Calculated properties

substitutional N on the O site in amorphous In-Ga-O (In:Ga = 1:1) (threefold O site in the pristine host with Ga at 1.83 Å and In at 2.11 and 2.16 Å, E_F = E_C, ½N₂ and ½O₂ as references) was studied in HSE06 (remark: a learned potential made the glass; not checked against measurements, and a related check on crystals missed; one site in one model), where its E^f (q = +1) equals 5.43 eV and its E^f (q = -1) equals 3.86 eV.

Within RPBE//rev-vdW-DF2, Al/Rh-terminated RhAl(110) with adsorbed CCHCHCHC (remark: the same calculation in rev-vdW-DF2 missed its lab check) is found to have a formation energy relative to CH₄(g) and H₂(g) of 7.86 eV.

BH(ads) on F-precovered Rh(111) with an F areal density of 13.9 × 10^14 cm⁻² (in-plane cell area 1.01 nm²) was studied in rev-vdW-DF2 (remark: this method missed its lab check on clean surfaces; an adsorbed state may be short-lived), where its formation energy relative to BH₃(g) and H₂(g) equals -0.78 eV and its change in adsorption energy relative to the clean surface (positive = weaker binding) equals 1.18 eV.

Within rev-vdW-DF2, Co/Si-terminated CoSi(100) with adsorbed Co(PF₃)₄ (remark: this method missed its lab check; some starts fell apart, so it may be short-lived) is found to have a formation energy taking Co(s), HF(g), PH₃(g) and H₂(g) as the reference states of -8.29 eV.